Simulation summary

PBEsol run on Nb3V2N5 (R-3m), at 6 GPa finished: density of states N(E) averaged over approximately EF ± 0.2 eV = 0.586 states/eV per atom
PBE run on bcc Ag (remark: doubtful) finished: density of states N(E) averaged over approximately EF ± 0.2 eV = 0.291 states/eV per atom
PBE run on AgCu3InBi (P-6m2, #187) finished: density of states N(E) averaged over approximately EF ± 0.2 eV = 0.336 states/eV per atom
PBE run on L11 NiCu (R-3m) (remark: doubtful) finished: density of states N(E) averaged over approximately EF ± 0.2 eV = 0.903 states/eV per atom